Simulation summary

A thin (10-10)-oriented layer of potassium hexafluororhodate(IV) (K2RhF6) (~10 Å thick, outermost K replaced by Na) was studied in DFT (PBEsol), where its largest spin moment on one atom equals 0.514 μB.

Sb substituting for Cd in sphalerite-type cadmium(II) telluride (1 out of 16) was studied in DFT (PBE), where its largest spin moment on one atom equals 0.337 μB.